Computed values

compound; system; theory; remark; most stable defect charge state at the valence-band edge of 4H-SiC [e]; lowest-formation-energy charge state at the 4H-SiC conduction band minimum [e]
C on Si's site with added F near the interface of nitrided SiO2 on the polar faces of 4H-SiC; 3.2 Å into the 4H-SiC from interface 1 (4H-SiC Si face (0001), SiO₂ nitrided); HISS; "one site in one model; shallow levels aren't counted; the passivant doesn't stay bonded at the defect"; 1; -1
Si on C's site near the interface of Al2O3 on 4H-SiC(0001); 0.5 Å into the 4H-SiC from interface 2, the C face, (000-1), of 4H-SiC against Al2O3, at a site bonded to 1 O + 3 Si; TASK; "one site in one model; shallow levels aren't counted; involves a charge that breaks a bond of the interface's own"; 1; -2